Simulation summary

When the (10$\bar{1}$0) face of intermetallic NaHg$_{2}$ in P6/mmm, No. 191 (13.5 Å thick) is calculated with revPBE, the surface energy is 0.69 J/m². We ran PBEsol on the (11$\bar{2}$0) face of Nb$_{2}$C (niobium subcarbide) in P$\bar{3}$m1, No. 164 (4.7 Å thick) (remark: doubtful: it includes the strain energy of another functional's geometry) and found that its surface energy is 3.27 J/m². When the (010) face of In$_{3}$GaAs$_{4}$ (indium gallium arsenide) in Cm, No. 8 (6.3 Å thick) is calculated with PET-OMAD-S (machine-learned potential), the surface energy is 0.56 J/m². When the (0001) surface of 4H-Ag in P63/mmc (16.9 Å film) is calculated with WC (remark: doubtful: it includes the strain energy of another functional's geometry), the surface energy is 0.97 J/m². Experimentally, Ag (Fm-3m) has a mean surface energy of 1.14 J/m² (crystal-vapor). We ran SevenNet-0 (machine-learned potential) on the (100) face of GaAlP$_{2}$ (gallium aluminum phosphide) in P$\bar{4}$m2, No. 115 (9.7 Å thick) and found that its surface energy is 0.77 J/m². When the (100) face of TaNbTe$_{8}$ (tantalum niobium telluride) in P422, No. 89 (6.5 Å thick) is calculated with PBE (remark: doubtful: it includes the strain energy of another functional's geometry), the surface energy is 0.06 J/m². We ran r²SCAN+rVV10 on the (11$\bar{2}$0) face of SnPb$_{4}$Se$_{3}$Te$_{2}$ in R3m, No. 160 (6.7 Å thick) (remark: doubtful: it includes the strain energy of another functional's geometry) and found that its surface energy is 0.53 J/m². We ran MACE-MPA-0+D3(BJ) (machine-learned potential) on the (110) surface of HfZrO4 in I41/a (3.5 Å film) and found that its surface energy is 1.17 J/m². When the (110) face of zinc-blende cuprous chloride in F$\bar{4}$3m, No. 216 (3.8 Å thick) is calculated with PBE, the surface energy is 0.03 J/m². When the (110) face of BaSrPt$_{2}$Sb$_{6}$ (barium strontium platinum antimonide) in Amm2, No. 38 (5.3 Å thick) is calculated with r2SCAN (remark: doubtful: it includes the strain energy of another functional's geometry), the surface energy is 0.24 J/m². We ran PW91 on the (010) face of intermetallic W$_{3}$Mo$_{2}$ in Fmmm, No. 69 (4.5 Å thick) (remark: doubtful: it includes the strain energy of another functional's geometry) and found that its surface energy is 2.89 J/m². We ran PET-OMat-S (machine-learned potential) on the (100) face of intermetallic Fe$_{5}$Ni$_{2}$ in C2/m, No. 12 (4.1 Å thick) and found that its surface energy is 2.29 J/m². When the (111) surface of Sr2CoH6 in Fm-3m (8.6 Å film) is calculated with SevenNet-l3i5 (machine-learned potential), the surface energy is 0.35 J/m². When the (010) face of GaAl$_{2}$Sb$_{3}$ (gallium aluminum antimonide) in Cm, No. 8 (6.5 Å thick) is calculated with PBE (remark: doubtful: it includes the strain energy of another functional's geometry), the surface energy is 0.52 J/m². When the (100) face of TiVCo$_{2}$Si$_{2}$ (titanium vanadium cobalt silicide) in Pmn2$_{1}$, No. 31 (3.6 Å thick) is calculated with PET-MAD-S 1.6 (machine-learned potential), the surface energy is 2.74 J/m². We ran WC on the (10-10) surface of WN in P63mc (7.5 Å film) (remark: doubtful: it includes the strain energy of another functional's geometry) and found that its surface energy is 1.76 J/m².